DFT results

MgZr<sub>3</sub>Ti<sub>2</sub> (space group P4/mmm) by r²SCAN -> a 3.052 Å, c-axis lattice parameter 13.70 Å
TiWNiCu (space group P4mm) by LDA -> maximum spin magnetic moment on a single atom 0.000 μB